## a-Zr0.39Hf0.35Ti0.17La0.09O1.955
r2SCAN+rVV10 results
remark: a learned potential made the glass
density: 6.727 g/cm³
Young's modulus: 126 GPa
mean coordination of the cations: 6.41
mean bond length: 2.137 Å
formation energy: -3.65 eV/atom

## a-Ge15Sb22Se63
a learned potential results
density: 4.619 g/cm³
number density: 31.82 atoms/nm³
mean coordination: 2.591

## amorphous Fe69B22Zr9
r²SCAN results
remark: a learned potential made the glass
density: 7.180 g/cm³
mean coordination: 11.9
mean bond length: 2.517 Å
formation energy: -0.0247 eV/atom

## a-In0.41Si0.24Ga0.22Sn0.13O1.685
r2SCAN+rVV10 results
remark: a learned potential made the glass
density: 5.340 g/cm³
Young's modulus: 89.6 GPa
mean coordination of the cations: 4.94
mean bond length: 1.983 Å
formation energy: -2.12 eV/atom

## a-Pb0.5Bi0.31Si0.19O1.345
r2SCAN+rVV10 results
remark: a learned potential made the glass
density: 7.451 g/cm³
Young's modulus: 34.8 GPa
mean coordination of the cations: 4.40
mean bond length: 2.204 Å
formation energy: -1.68 eV/atom

## a-Al0.47Hf0.39Si0.14O1.765
r2SCAN+rVV10 results
remark: a learned potential made the glass
density: 5.949 g/cm³
Young's modulus: 138 GPa
mean coordination of the cations: 5.25
mean bond length: 1.935 Å
formation energy: -3.38 eV/atom

## amorphous B53Al31Si16 oxynitride with 16% N
r2SCAN+rVV10 results
remark: a learned potential made the glass
density: 2.450 g/cm³
Young's modulus: 86.7 GPa
mean coordination of the cations: 3.61
mean bond length: 1.596 Å
formation energy: -2.48 eV/atom

## amorphous La50Hf45Y5 oxide
r2SCAN+rVV10 results
remark: a learned potential made the glass
density: 7.482 g/cm³
Young's modulus: 103 GPa
mean coordination of the cations: 6.51
mean bond length: 2.312 Å
formation energy: -3.76 eV/atom

## amorphous Zn67Ga26Sn7 oxide
r2SCAN+rVV10 results
remark: a learned potential made the glass
density: 5.537 g/cm³
Young's modulus: 95.4 GPa
mean coordination of the cations: 4.35
mean bond length: 1.966 Å
formation energy: -1.70 eV/atom

## amorphous Ti80Nb20 oxide
r2SCAN+rVV10 results
remark: a learned potential made the glass
density: 4.109 g/cm³
Young's modulus: 111 GPa
mean coordination of the cations: 5.65
mean bond length: 1.951 Å
formation energy: -3.19 eV/atom

## amorphous Zr56Y44 oxynitride with 48% N
r2SCAN+rVV10 results
remark: a learned potential made the glass
density: 5.358 g/cm³
Young's modulus: 129 GPa
mean coordination of the cations: 5.76
mean bond length: 2.232 Å
formation energy: -2.71 eV/atom

## a-Al0.59Zr0.26Hf0.1Y0.05OxNy (N/(N+O) = 0.22)
r2SCAN+rVV10 results
remark: a learned potential made the glass
density: 4.842 g/cm³
Young's modulus: 157 GPa
mean coordination of the cations: 5.19
mean bond length: 1.995 Å
formation energy: -2.95 eV/atom

## amorphous Si75Ge20La5 oxide
r2SCAN+rVV10 results
remark: a learned potential made the glass
density: 2.728 g/cm³
Young's modulus: 62.9 GPa
mean coordination of the cations: 4.06
mean bond length: 1.692 Å
formation energy: -2.74 eV/atom

## a-S54Si46
r2SCAN+rVV10 results
remark: a learned potential made the glass
density: 1.900 g/cm³
Young's modulus: 27.0 GPa
mean coordination: 2.92
mean bond length: 2.200 Å
formation energy: -0.453 eV/atom

## a-Y0.71Ta0.29O1.79
r2SCAN+rVV10 results
remark: a learned potential made the glass
density: 6.316 g/cm³
Young's modulus: 103 GPa
mean coordination of the cations: 6.42
mean bond length: 2.223 Å
formation energy: -3.62 eV/atom

## a-Hf0.55Y0.45O1.775
r2SCAN+rVV10 results
remark: a learned potential made the glass
density: 7.702 g/cm³
Young's modulus: 132 GPa
mean coordination of the cations: 6.48
mean bond length: 2.201 Å
formation energy: -3.81 eV/atom

## a-In0.65Zn0.28Ga0.07O1.36
r2SCAN+rVV10 results
remark: a learned potential made the glass
density: 6.534 g/cm³
Young's modulus: 108 GPa
mean coordination of the cations: 5.18
mean bond length: 2.104 Å
formation energy: -1.74 eV/atom

## amorphous In38Zn31Ga24Sn7 oxide
r2SCAN+rVV10 results
remark: a learned potential made the glass
density: 6.154 g/cm³
Young's modulus: 108 GPa
mean coordination of the cations: 4.98
mean bond length: 2.048 Å
formation energy: -1.77 eV/atom

## a-Pb0.36Al0.34Hf0.3O1.47
r2SCAN+rVV10 results
remark: a learned potential made the glass
density: 7.340 g/cm³
Young's modulus: 75.9 GPa
mean coordination of the cations: 5.09
mean bond length: 2.148 Å
formation energy: -2.80 eV/atom

## a-Si0.53Al0.35Y0.12OxNy (N/(N+O) = 0.25)
r2SCAN+rVV10 results
remark: a learned potential made the glass
density: 3.180 g/cm³
Young's modulus: 132 GPa
mean coordination of the cations: 4.38
mean bond length: 1.846 Å
formation energy: -2.64 eV/atom

## a-Sn0.69In0.22Si0.09O1.89
r2SCAN+rVV10 results
remark: a learned potential made the glass
density: 6.288 g/cm³
Young's modulus: 116 GPa
mean coordination of the cations: 5.63
mean bond length: 2.058 Å
formation energy: -1.86 eV/atom

## a-Al0.93Y0.07OxNy (N/(N+O) = 0.28)
r2SCAN+rVV10 results
remark: a learned potential made the glass
density: 3.304 g/cm³
Young's modulus: 173 GPa
mean coordination of the cations: 4.48
mean bond length: 1.883 Å
formation energy: -2.68 eV/atom

## a-Ge38Sb23Se39
r2SCAN+rVV10 results
remark: a learned potential made the glass
density: 5.081 g/cm³
Young's modulus: 30.5 GPa
mean coordination: 3.05
mean bond length: 2.558 Å
formation energy: -0.0603 eV/atom

## a-Hf0.65Si0.18Zr0.17O2
r2SCAN+rVV10 results
remark: a learned potential made the glass
density: 7.583 g/cm³
Young's modulus: 136 GPa
mean coordination of the cations: 5.97
mean bond length: 2.056 Å
formation energy: -3.56 eV/atom